Calculated properties

NbZn2AsO7 in C2/m, No. 12
functional: PBEsol
density: 4.880 g/cm³
mean distance to the nearest neighbour: 1.817 Å
lattice constant a: 10.72 Å
lattice constant b: 8.634 Å
lattice constant c: 6.570 Å
β of the conventional cell: 113.3 °